Simulation summary

| formula | space group | system | method | remark | result |
|---|---|---|---|---|---|
| Ga5 Lu3 Ni1 | P-62m | crystal structure from r2SCAN | r2SCAN + Boltzmann transport with a constant relaxation time | this method missed its lab check on Hall coefficients for a constant mean free path; the mean Hall coefficient's sign depends on the scattering that is assumed | ordinary weak-field Hall coefficient at 295 K (negative if electron-like) (field along a) 5.87 ×10⁻¹⁰ m³/C; ordinary weak-field Hall coefficient at 295 K (negative if electron-like) (field along c) -1.84 ×10⁻¹⁰ m³/C; ordinary weak-field Hall coefficient at 295 K (negative if electron-like) (averaged over directions) 3.30 ×10⁻¹⁰ m³/C |
| the reaction acac* + CH3OH* → Hacac* + CH3O* on Mo(110) | - | Hacac: acetylacetone (enol), acac: acetylacetonate | harmonic transition-state theory on rev-vdW-DF2 | this method missed its lab check on barriers | log10 of the backward rate constant in s⁻¹ (300 °C, per site at unit coverages) 9.1 |
| one Pt adatom on freestanding perfect h-BN monolayer with the in-plane lattice expanded by 4% biaxially | - | - | RPBE on r2SCAN+rVV10 geometries | the same calculation in r2SCAN+rVV10 missed its lab check | binding energy (at its deepest site, against the free atom, positive if bound) 1.30 eV; energy relative to the free atom (at the transition state for passing through) 3.54 eV |
| the 180° domain wall on (10-10) in wurtzite Al0.500Mg0.250Zr0.250N | - | the zigzag inversion boundary IDB*, one random arrangement of 216 sites | r2SCAN+rVV10 | not checked against measurements | wall energy 149 mJ/m²; mean barrier for the wall to move one step, held flat 228 mJ/m² |